First-principles data

clean (110)-oriented RuAl surface, Si atom (in C2H6FSi; bonded to F and 2 C, and to Ru of the surface) of reacted SiMe3F (split into C2H6FSi (on Ru) and CH3 (on Ru)), adsorption density 1.00 nm⁻² by r2SCAN+rVV10 (remark: other products may be lower) -> bonded Si–F distance 1.69 Å, bonded Si–C distance 1.88 Å, distance from adsorbate Si to the bonded surface Ru atom 2.42 Å, height h above the top non-H atom of the adsorbate-free slab 2.4 Å
gas-phase reaction ZnMe(OiPr) → ZnHMe + Me2CO by r2SCAN-D4//PBE0-D3(BJ) (remark: not checked against measurements) -> reaction enthalpy ΔHr at T = 298 K 93.2 kJ/mol
reaction Al(CH3)3* → Al(CH3)2* + CH3* on Al/Ni-terminated NiAl(110) precovered with 1.2 iPr-amd per nm², 1.64 nm² cell, iPr-amd: N,N'-diisopropylacetamidinate by optB88-vdW//rev-vdW-DF2 (remark: the same calculation in rev-vdW-DF2 missed its lab check on clean surfaces' barriers; the saddle has no imaginary mode on a rigid slab) -> forward activation barrier from the adsorbed reactant 0.31 eV, apparent activation energy relative to the gas-phase reactant -0.30 eV
gas-phase reaction SiCl3(NEtMe) → SiCl3(NHMe) + C2H4 by ωB97M(2)//PBE0-D3(BJ) (remark: not checked against measurements) -> reaction enthalpy ΔHr at T = 298 K 79.6 kJ/mol
BF adsorbed on the W(110) surface by r2SCAN+rVV10//rev-vdW-DF2 (remark: the same calculation in rev-vdW-DF2 missed its lab check) -> E_f [BH3(g)/HF(g)/H2(g) reference] -3.00 eV
CH3CH2OH* on Br-precovered Mo(110), 5.3 Br nm⁻², supercell area of 1.12 nm² by rev-vdW-DF2 (remark: this method missed its lab check on clean surfaces; the layer rearranges into a higher form than its reference, and a lower one may exist) -> Ead (negative = bound) -0.76 eV, shift in adsorption energy vs. the clean surface (positive if weaker) 0.17 eV
cubic BAs (F-43m), interstitial N by r2SCAN with HSE06 band edges (remark: a lower state may be missing) -> max. stable charge state q 1 e, lowest charge state that is stable -1 e
In-doped wurtzite GaN with In on 16.7% of cation sites, (0001) film, -3% epitaxial strain, one Ga40In8N48 SQS supercell, single-domain state by r2SCAN (remark: not checked against measurements) -> elastic stiffness coefficient c11 (Voigt notation) 373 GPa, elastic stiffness coefficient c12 (Voigt notation) 170 GPa, elastic stiffness coefficient c13 (Voigt notation) 110 GPa, elastic stiffness coefficient c33 (Voigt notation) 421 GPa, elastic stiffness coefficient c44 (Voigt notation) 80 GPa